O at the bcc W Σ5 (310)[001] symmetric tilt GB (one solute atom per 0.79 nm²) was studied in DFT-r2SCAN (remark: not checked against measurements), where its free surface segregation energy of an interstitial solute relative to bulk W, solute left in place on cleaving (< 0 when bound) equals -5.48 eV.